First-principles data

Crystal	Space group	Functional	Net moment [μB/atom]
CoGaV₃Se₈ (cobalt gallium vanadium selenide)	No. 160	DFT-r2SCAN	0.0
CoFeS₂ (cobalt iron sulfide)	No. 39	r2SCAN+rVV10	0.0
MnIn₂F₆ (manganese indium fluoride)	No. 2	r2SCAN+U	0.0
Na3OsO4(OH)2	P21/m	DFT-r2SCAN	0.0
NaCrGe₂O₆ pyroxene	-	r2SCAN+U	0.3
NaEuS2	R-3m	DFT-r2SCAN	1.5
Ti2Bi	I4/mmm	DFT-r2SCAN	0.0
BaGdFe2O5	Pmma	r2SCAN+U	0.0